Calculated properties

| compound | symmetry | theory | r2SCAN phonon thermal conductivity in the a direction at 300 K from Boltzmann transport theory [W/m-K] | b-axis lattice thermal conductivity at 300 K from the Boltzmann transport equation with r2SCAN [W/m-K] | c-axis lattice thermal conductivity at 300 K from the Boltzmann transport equation with r2SCAN [W/m-K] | Λ at κ_cum/κL = 0.5 (r2SCAN phonon BTE, 300 K) [nm] | isotopically pure average lattice thermal conductivity at 300 K (r2SCAN, BTE) [W/m-K] | four-phonon scattering fraction for heat-carrying modes at 300 K from the Boltzmann transport equation with r2SCAN [%] |
|---|---|---|---|---|---|---|---|---|
| AlZnON | Pmc21 | r²SCAN | 28.95 | 22.30 | 26.29 | 182.6 | 26.82 | 8.3 |